Computed values

Ir2 Rh1 Te6 (#12), Bi at the Te position (next to 3 Ir), 8.33% Bi by LDA → density of states within about 0.4 eV of the Fermi energy 0.397 states/eV per atom
Pd1 Pt1 Ru1 Ta1 (#47), neutral O interstitial, 32-atom cell by HSE06 → density of states within about 0.4 eV of the Fermi energy 0.452 states/eV per atom
Sc6ZnIn (P4/mmm), Hg substituting for Zn, 1 in 4 by vdW-DF3-opt2 → density of states within about 0.4 eV of the Fermi energy 1.421 states/eV per atom
C7 Hf8 N1 Zr2 (#1), close pair by HSE06 → density of states within about 0.4 eV of the Fermi energy 0.246 states/eV per atom
YPdAl5 (P4/mmm), neutral Al vacancy (12-fold site), 28-atom cell by HSE06 → density of states within about 0.4 eV of the Fermi energy 0.230 states/eV per atom
Au1 Ge2 In3 Sr3 (#157), neutral Ge monovacancy, 27-atom cell by r2SCAN → density of states within about 0.4 eV of the Fermi energy 0.254 states/eV per atom
Ta2Nb2RuCo7 (C2/m), Au substituting for Co (site 3 of 4), 1 in 21 by r2SCAN → density of states within about 0.4 eV of the Fermi energy 1.359 states/eV per atom
Ag7 Ga2 In2 Sn1 (#65), Pt at the Ag position (next to 8 Ag and 4 Sn), 1 in 14 by LDA → density of states within about 0.4 eV of the Fermi energy 0.311 states/eV per atom